Compound & Space group & Functional & Density [g/cm^3] & Energy relative to competing phases [meV per atom] & Atomisation energy per atom [eV/atom] & DOS at E$_{F}$ [per eV per atom] \\
\hline
La$_{2}$IrGe$_{2}$ & C2/m, No. 12 & r2SCAN+rVV10 & 8.72 & 39 & 5.74 & 0.51 \\